{"formula": "Co2PtNi3", "sg": "Amm2, orthorhombic", "case": "(010) surface plane, t_film = 6.4 Å", "xc": "optPBE-vdW", "spin polarization near the Fermi level [%]": -74.11, "largest single-site spin moment (m_max) [Bohr magnetons]": 1.964}
{"formula": "FeRh2Al8", "sg": "Immm", "case": "(001) surface, 10.7 Å film", "xc": "DFT (r2SCAN)", "remark": "not the ground state", "spin polarization near the Fermi level [%]": -3.83, "largest single-site spin moment (m_max) [Bohr magnetons]": 1.714}
{"formula": "NaCrF6", "sg": "Fm-3m, cubic", "xc": "DFT (LDA)", "spin polarization near the Fermi level [%]": 97.76, "largest single-site spin moment (m_max) [Bohr magnetons]": 0.795}
{"formula": "Fe5CoNi4", "sg": "P4/mmm, tetragonal", "case": "(110) surface plane, t_film = 5.2 Å", "xc": "HSE12s", "remark": "doubtful", "spin polarization near the Fermi level [%]": 27.89}